Simulation summary

Compound & Case & Method & Remark & Result \\
\hline
clean TiN(100) slab & surface Ti atom (bonded to H and 5 N; 0.1 Å above the adsorbate-free surface's top heavy atom) beside reacted HI (split into I (on Ti) and H (on Ti)), adsorbed at an areal density of 0.86/nm² & r²SCAN ΔSCF on r²SCAN+rVV10 geometries & its lab check passed, but had no case like this; other products may be lower & core-level Ti 2p3/2 binding-energy shift (relative to the substrate's own line) 0.28 eV; initial-state part of the Ti 2p3/2 shift (relative to the substrate's own line) 0.20 eV; final-state (screening) part of the Ti 2p3/2 shift (relative to the substrate's own line) 0.08 eV \\
hydroxylated anatase TiO2(001) slab with 4.7 terminally bound OH per nm² of surface & surface Ti atom (bonded to 5 O, and to O of the adsorbate; 1.6 Å below the adsorbate-free surface's top heavy atom; one of 2 alike) beside intact adsorbed Si(nPr)(OMe)3, adsorbed at an areal density of 0.78/nm² & HSE06 ΔSCF on r²SCAN+rVV10 geometries & its lab check passed, but had no case like this; the real surface's full reconstruction is left out; less sure, as electrons probably drifted into a level that the hole pulls down; less sure for a transition metal in a compound & core-level Ti 2p3/2 binding-energy shift (relative to the substrate's own line) -0.10 eV \\
bare C54-TiSi2(001) & surface Ti atom (bonded to 8 Si, and to Cl and W of the adsorbate; level with the adsorbate-free surface's top heavy atom; one of 2 alike) beside reacted WCl6 (split into Cl3W (on Si and Ti) and 3 × Cl (on Ti)), coverage 0.64 per nm² & r²SCAN ΔSCF on r²SCAN+rVV10 geometries & its lab check passed, but had no case like this; the thin slab distorts; the surface is metastable, as it has a lower form; other products may be lower & core-level Ti 2p3/2 binding-energy shift (relative to the substrate's own line) 0.63 eV; initial-state part of the Ti 2p3/2 shift (relative to the substrate's own line) 0.91 eV; final-state (screening) part of the Ti 2p3/2 shift (relative to the substrate's own line) -0.28 eV \\